[RPBE at r2SCAN's lattice] HfZrO₄ (hafnium zirconate) (Pc, No. 7), hydrogen-vacancy pair (Hᵢ–v_O), polar orthorhombic phase, alternating Hf and Zr (001) planes, -1 charge state, 4-fold coordinated O site, C1 symmetry: H–Hf bond length at the defect = 1.977 Å
[r2SCAN meta-GGA] monoclinic HfO2 (P21/c), Ba on Hf's site next to interstitial H, charge -3, C1 symmetry (remark: may depend on the cell's size and k-points): smallest bond length r(H–Hf) at the defect centre = 2.030 Å, total spin magnetic moment = 0 μB